First-principles data

With PBEsol0, we obtain for Mg4Te3Se in Pm-3m (remark: doubtful: it includes the strain energy of another functional's geometry) a mixing energy relative to MgSe and MgTe in the Fm-3m structure of 40.61 meV atom⁻¹.